First-principles data

Task: estimate the DFT-PBEsol result for a Hg(Au) center in La3AuGa3Ge2 (space group P31m, No. 157) (1 in every 6 substituted).
Answer: substitution energy 0.8 eV

Q: What does DFT-r2SCAN give for LaFe2AlO6(1 0 0) surface (space group Imm2, No. 44) (8.4 Å thin film)?
A: The maximum spin magnetic moment on a single atom is 3.991 μB.

Q: What does DFT-PBEsol give for La5SnTe4 (space group I4/m, No. 87)?
A: The ΔEf is -1.5 eV atom⁻¹.

Q: What does DFT-HSE06 give for ZrTi2V2N5 (space group I4/mmm, No. 139) (remark: doubtful: it includes the strain energy of another functional's geometry)?
A: The ΔEf is -1.4 eV atom⁻¹.